Computed values

With HSE06 ΔSCF on r2SCAN geometries, we obtain for the nearest metal to an H on metal at interstitial H (charge -1) in melt-quenched amorphous InGaZnO$_4$ (quench rate 270 K/ps) (remark: not checked against measurements; a learned potential made the glass; without the cell's charged background, about 0.2 eV higher per unit of positive charge; some sites include a lasting rearrangement of the glass; most sites probably have a lower form) an In 3d BE shift vs. the defect-free film's In mean (lowest of 6 In sites) of -0.71 eV and a maximum ΔE$_B$(In 3d) over 6 In-occupied sites, referenced to the mean for In in the defect-free film of 0.21 eV.